r2SCAN+rVV10 predicts that a surface Hf atom (bonded to 4 F and 4 O; 2.2 Å below the adsorbate-free surface's top heavy atom) beside intact adsorbed HCOOH on fluorinated monoclinic HfO2(-111) with a surface F density of 18.3 × 10¹⁴ cm⁻² (adsorption density 0.76 nm⁻²) (remark: the surface is metastable, as it has a lower form; a bond of the surface opens) has a smallest bond length d(Hf–F) of 1.89 Å, a longest Hf-F bond distance of 2.25 Å, a smallest bond length d(Hf–O) of 2.09 Å and a longest Hf-O bond distance of 2.42 Å.